First-principles data

Task: estimate the transition-state theory on optB88-vdW//r2SCAN+rVV10 result for tricarbonyl(trimethylenemethane)ruthenium adsorbed on a full inhibitor layer of butylphosphonic acid (bound by BuPO3H2 + OH* → PC4H10O3* + H2O; 5.4 per nm²), less one molecule per cell, on amorphous Al2O3 with 7.2 OH per nm² (1.11 nm² cell, gas at 10 Pa) (remark: not checked against measurements; one patch of a glass that a learned potential made; the reference layer relaxed to a lower form; the slab has a lower form; with estimated vibrations).
Answer: log10 θeq of the intact molecule at 250 °C, neglecting reactions -6.7